Calculations on the Pd-In compound Pd₇In (#139) with revTPSS yield a magnetic moment of 0.00 Bohr magnetons per atom. Calculations on TbGaSn2O7 (P21/c) with r2SCAN+rVV10 (remark: 4f moments left out) yield a magnetic moment of 0.00 Bohr magnetons per atom. Calculations on CsAsTeO₆ (#149) with HSE06 yield a magnetic moment of 0.00 Bohr magnetons per atom. With r2SCAN+rVV10, we obtain for BiVSb₁₄Te₂₄ (#8) (remark: the magnetic order is undecided) a magnetic moment of 0.05 Bohr magnetons per atom. With r²SCAN, we obtain for Nd₅Sb₃ (neodymium antimonide) (#193) (remark: 4f moments left out; the magnetic order is undecided) a magnetic moment of 0.12 Bohr magnetons per atom. With r2SCAN+rVV10, we obtain for K3AlSe3 (P21/c) a magnetic moment of 0.00 Bohr magnetons per atom. With r2SCANh, we obtain for Ca8Ge7SbO24 (P-1) a magnetic moment of 0.00 Bohr magnetons per atom. Calculations on the Ag-In-Sn compound Ag₈In₂Sn (#12) with r²SCAN yield a magnetic moment of 0.00 Bohr magnetons per atom. With r²SCAN, we obtain for Tb4Rh7As6 (Im-3m) (remark: 4f moments left out) a magnetic moment of 0.00 Bohr magnetons per atom. Calculations on HfZn2Sn (P4/mmm) with r2SCAN+rVV10 yield a magnetic moment of 0.00 Bohr magnetons per atom. With r2SCANh, we obtain for CrSi2-type tantalum digermanide a magnetic moment of 0.00 Bohr magnetons per atom. With r²SCAN, we obtain for the Sr-Ni-Ir compound SrNi₂Ir₃ (#191) a magnetic moment of 0.00 Bohr magnetons per atom. With r²SCAN, we obtain for the Mn-Fe compound Mn₆Fe₇ (#139) a magnetic moment of 0.00 Bohr magnetons per atom. Calculations on Cr₂Si₂O₇ (#12) with r²SCAN yield a magnetic moment of 0.00 Bohr magnetons per atom. With HSE06, we obtain for CaMgZnN₂ (calcium magnesium zinc nitride) (#156) a magnetic moment of 0.00 Bohr magnetons per atom. With r²SCAN, we obtain for Sc3ReO (Cmcm) (remark: the magnetic order is undecided) a magnetic moment of 0.04 Bohr magnetons per atom.